AlTi (#187); DFT-LDA; net magnetic moment: 0.00 μB/atom
MnO₆Sr₂Ti (#225); revPBE; net magnetic moment: 0.30 μB/atom
NiTe (P63/mmc), on the lattice of PdTe; DFT (PBE); net magnetic moment: 0.00 μB/atom
AuCoCuFe (#25), biaxially strained by +0.8% in the (001) plane; DFT (PBE); net magnetic moment: 1.16 μB/atom
CoPd (#221); DFT (PBE); net magnetic moment: 1.13 μB/atom; vs observed: CoPd (phase not stated): saturation moment per atom = 1.16 μB
Cu₄Ni₃ (#139), at 4 GPa; r2SCAN meta-GGA; net magnetic moment: 0.16 μB/atom
FeNiO₂ (#12), +1% [010] uniaxial strain, lateral dimensions fixed; RPBE; net magnetic moment: 0.00 μB/atom
hexagonal Laves phase Fe₂Nb, +2.25% shear, axes [0001] and [11̄00]; DFT (PBE); net magnetic moment: 0.74 μB/atom
B₄CoFe₂Pt (#6); DFT (PBEsol); net magnetic moment: 0.12 μB/atom
Cs4MnNi3F12 (R-3m); DFT (PBEsol); net magnetic moment: 0.55 μB/atom
Mn2SeTe (P2/m), +1.5% uniaxial strain along [001]; DFT (PBE); net magnetic moment: 0.00 μB/atom
CFeO₂Sr (#123); WC; net magnetic moment: 0.33 μB/atom
SrNiMnAs2 (I-4m2); DFT (PBEsol); net magnetic moment: 0.58 μB/atom
BeFeNi₂ (#123), biaxially strained by +2.25% in the (001) plane; LAK; net magnetic moment: 0.97 μB/atom
O₄VW (#14), FM ordering; r2SCAN meta-GGA; net magnetic moment: 0.48 μB/atom
Ca₂Ge₂Ni₃ (#51); DFT (PBE); net magnetic moment: 0.00 μB/atom